DFT results

Crystal; Symmetry; Case; Method; Remark; Result
hexagonal La2O3; P-3m1; Ni on La's site, charge -1, spin 1, about C3v symmetry, nucleus: La with 7 O at 2.35 to 2.82 Å, 5.38 Å from the atom with the most spin; DD-PBE0 on HSE06 geometries; -; net spin on the atom (in its Voronoi cell) 0.002 electrons
CrF3(01-12) at its fivefold site; -; reaction Cr* + 3 F* + 3 CH4(g) → Cr vacancy + Cr(CH3)3(g) + 3 HF(g) at a top Cr atom (originally bonded to 5 F), 1.27 nm² cell; rev-vdW-DF2//r2SCAN+rVV10; "r2SCAN+rVV10 missed its lab check on which materials etch; includes a rearrangement of the surface; its electronic state is in doubt"; overall reaction energy per atom removed 9.74 eV